Calculated properties

| formula | system | functional | remark | initial-state contribution to the mean oxygen 1s binding-energy shift from the same atoms in the absence of the defect [eV] |
|---|---|---|---|---|
| a-InGaZnO4 at a low density of 4.75 g/cm³ | 11 O atoms (those within 4 Å of the defect) at an O vacancy holding one H (charge -1; as H on metal; the missing O was bonded to 1 In and 3 Zn; nearest metals Zn at 1.7 Å, In at 2.0 Å, Zn at 2.3 Å, Zn at 3.1 Å and Zn at 3.2 Å) | DFT (r2SCAN) | not checked against measurements; a learned potential made the glass; it may ionize in a larger cell; metals trap two of the electrons, and in HSE06 such forms are almost never as stable as charge +1; without the cell's charged background, about 0.2 eV higher per unit of positive charge | 0.10 |